At the r²SCAN level, AmMoN3 in #15 shows an electric field gradient (EFG) V_zz at molybdenum nuclei of 5.61 ×10²¹ V/m², an electric field gradient asymmetry η at the molybdenum nucleus of 0.41, a magnitude of C_Q(Mo) of 2.99 MHz and a highest Mo NQR frequency of 0.868 MHz.
At the r²SCAN level, Pt5Sc6 in #71 shows a C11 of 181 GPa, a C12 of 112 GPa, a C13 of 77.3 GPa, a C22 of 187 GPa, a C23 of 110 GPa and a C33 of 172 GPa.